Computed values

With r²SCAN+rVV10, we obtain for amorphous N31H26Si23C20 at 2.621 g/cm³ (remark: a learned potential made the glass) a glass-limit thermal conductivity at 300 K from Cahill's formula of 1.7 W m⁻¹ K⁻¹, a Cahill-Pohl lower limit to the thermal conductivity at high T of 2.8 W m⁻¹ K⁻¹, a longitudinal sound velocity of 9.80 km/s and a transverse elastic wave velocity of 5.55 km/s.
With r²SCAN+rVV10, we obtain for amorphous Ge₃₁Te₄₈Se₂₁ (at.%) (remark: a learned potential made the glass; its conductivities tend to be high) a glass-limit thermal conductivity at 300 K from Cahill's formula of 0.25 W m⁻¹ K⁻¹, a Cahill-Pohl lower limit to the thermal conductivity at high T of 0.25 W m⁻¹ K⁻¹, a longitudinal sound velocity of 2.22 km/s and a transverse elastic wave velocity of 1.22 km/s.
With r²SCAN+rVV10, we obtain for amorphous Zr79Hf21 oxide (remark: a learned potential made the glass) a glass-limit thermal conductivity at 300 K from Cahill's formula of 1.0 W m⁻¹ K⁻¹, a Cahill-Pohl lower limit to the thermal conductivity at high T of 1.2 W m⁻¹ K⁻¹, a longitudinal sound velocity of 5.61 km/s and a transverse elastic wave velocity of 2.89 km/s.
Calculations on amorphous (Ta₂O₅)₀.₇₇(ZrO₂)₀.₂₃ with r²SCAN+rVV10 (remark: a learned potential made the glass) yield a glass-limit thermal conductivity at 300 K from Cahill's formula of 0.76 W m⁻¹ K⁻¹, a Cahill-Pohl lower limit to the thermal conductivity at high T of 0.82 W m⁻¹ K⁻¹, a longitudinal sound velocity of 3.99 km/s and a transverse elastic wave velocity of 2.24 km/s.
Calculations on amorphous C₄₆Si₂₂H₁₈N₁₄ (density 2.382 g/cm³) with r²SCAN+rVV10 (remark: a learned potential made the glass) yield a glass-limit thermal conductivity at 300 K from Cahill's formula of 1.7 W m⁻¹ K⁻¹, a Cahill-Pohl lower limit to the thermal conductivity at high T of 2.6 W m⁻¹ K⁻¹, a longitudinal sound velocity of 9.78 km/s and a transverse elastic wave velocity of 5.70 km/s.
With r²SCAN+rVV10, we obtain for amorphous Sb60As8S32 (remark: a learned potential made the glass; its conductivities tend to be high) a glass-limit thermal conductivity at 300 K from Cahill's formula of 0.31 W m⁻¹ K⁻¹, a Cahill-Pohl lower limit to the thermal conductivity at high T of 0.32 W m⁻¹ K⁻¹, a longitudinal sound velocity of 2.58 km/s and a transverse elastic wave velocity of 1.41 km/s.
Calculations on amorphous Hf73La21Ti6 oxide with r²SCAN+rVV10 (remark: a learned potential made the glass) yield a glass-limit thermal conductivity at 300 K from Cahill's formula of 0.87 W m⁻¹ K⁻¹, a Cahill-Pohl lower limit to the thermal conductivity at high T of 0.96 W m⁻¹ K⁻¹, a longitudinal sound velocity of 4.73 km/s and a transverse elastic wave velocity of 2.44 km/s.
With r²SCAN+rVV10, we obtain for amorphous (TiO₂)₀.₆₆₇(Nb₂O₅)₀.₂₁₃(La₂O₃)₀.₁₂ (remark: a learned potential made the glass) a glass-limit thermal conductivity at 300 K from Cahill's formula of 0.96 W m⁻¹ K⁻¹, a Cahill-Pohl lower limit to the thermal conductivity at high T of 1.1 W m⁻¹ K⁻¹, a longitudinal sound velocity of 5.31 km/s and a transverse elastic wave velocity of 2.72 km/s.